Simulation summary

According to vdW-DF2, tetragonal Ge2Mg2STe3 (space group P4/mmm) has a formation energy per atom of -0.55 eV atom⁻¹.
According to HSE06, rhombohedral RbLi2YCl6 (space group R-3) (in the unit cell of RbLi2BiCl6) has a computed minimum direct band gap of 6.908 eV.
At the HSE06+D3(BJ) level, monoclinic C20H8N2S4 (space group P21) shows a computed minimum direct band gap of 2.547 eV and a harmonic mean of the directional hole effective masses of 5.052 m0.
According to MGGAC, rhombohedral SrGeF (space group R-3m) (shear strain of +6.75% between the [1-100] and [11-20] directions) has a harmonic mean of the directional hole effective masses of 0.882 m0.
At the HSE06+D3 level, GeH3Cl (space group Cmc21) (at 2 GPa) shows a lowest zone-center optical phonon frequency (negative if imaginary) of 55.98 cm^-1.
According to rVV10, triclinic C6H10N22O4 (space group P-1) (at 3 GPa) has a lowest zone-center optical phonon frequency (negative if imaginary) of 65.17 cm^-1.
At the PBEsol level, tetragonal SrO2 (space group I4/mmm) (uniaxial [100] strain of +2%, laterally clamped) shows a computed minimum direct band gap of 2.692 eV.
According to r2SCAN, tetragonal Ti8W (space group I4/mmm) (remark: without LO-TO splitting) has a top zone-centre optical mode of 251 cm^-1.
At the r2SCAN level, In3Al4AsBi6 (space group R3m) (+1.6% uniaxial strain along [0001]) shows a computed band gap of 0.00 eV.
At the PBEsol level, SrMnAs (space group P4/nmm) (at 4.5 GPa) shows a C13 of 40.76 GPa, a C33 of 27.80 GPa, a C44 of 38.38 GPa, a highest spin magnetic moment among all atomic sites of 1.876 μB, a Poisson's ratio (Voigt–Reuss–Hill average) of 0.232 and a longitudinal wave velocity of the polycrystalline aggregate of 3.804 km/s.
At the PET-OMAD-S (machine-learned potential) level, tetragonal Cu3AgSn5 (space group I-4m2) shows a volume per atom of 20.5 Å³ per atom.
According to PBEsol, tetragonal CrCo2Ge (space group P4/mmm) (+0.8% equibiaxial strain in (110)) has an ε⊥ (normal to the (110) plane) of -0.967 %.
According to LDA, trigonal MgCd4Zn3S8 (space group P3m1) (under uniaxial strain of +1.6% in the [0001] direction) has a computed band gap of 1.11 eV.
According to HSE06, monoclinic Pb2ZnSn3S6 (space group C2/m) has a computed minimum direct band gap of 0.735 eV and a median energy of optical excitations of 3.166 eV.
According to r2SCAN, rhombohedral Au2BiSe (space group R-3m) has a density of states N(E) averaged over approximately EF ± 0.2 eV of 0.416 states/eV per atom and a mean carrier speed at the Fermi energy of 7.923 10⁵ m/s.
According to SevenNet-l3i5 (machine-learned potential), rhombohedral Mg2PtGaO6 (space group R3) has a lowest zone-center optical phonon frequency (negative if imaginary) of 163.1 cm^-1.
At the PBEsol level, monoclinic Sr2RuFeO6 (space group C2/m) (uniaxial [100] strain of +1%, laterally clamped) (remark: doubtful: two programs disagree under PBEsol) shows a net spin moment of 0.59 μB per atom.
At the TM level, tetragonal FePdMn2N (space group P4/mmm) shows a net spin moment of 1.99 μB per atom.
At the v2-sregTM level, trigonal BaIrSiO6 (space group P312) (shear strain of +4.5% between the [0001] and [11-20] directions) shows a density of states N(E) averaged over approximately EF ± 0.2 eV of 0.345 states/eV per atom, a spin polarization near the Fermi level of 42.61 % and a highest spin magnetic moment among all atomic sites of 1.356 μB.
At the PET-OMat-S (machine-learned potential) level, cubic TaNbNiAl (space group F-43m) shows a formation energy per atom of 0.05 eV atom⁻¹.
At the HISS level, orthorhombic Ta3PbC (space group Cmcm) shows a computed band gap of 0.00 eV.
According to HSE06, orthorhombic VNiAs (space group Pnma) (under uniaxial strain of +1% in the [100] direction) has a density of states N(E) averaged over approximately EF ± 0.4 eV of 0.293 states/eV per atom, a strain energy per atom of 0.936 meV atom⁻¹ and a σ (uniaxial, tension positive) of 2.256 GPa.
According to MACE-MPA-0 (machine-learned potential), tetragonal Bi2FeAlO6 (space group P4/mmm) has a G_VRH of 88.56 GPa, a VRH-averaged elastic modulus E of 217.8 GPa, a C11 of 268.0 GPa, a C12 of 56.78 GPa, a C13 of 82.34 GPa and a C33 of 230.7 GPa.
At the AM05 level, WNb (space group R-3m) shows a density of states N(E) averaged over approximately EF ± 0.2 eV of 1.175 states/eV per atom and a mean carrier speed at the Fermi energy of 4.857 10⁵ m/s.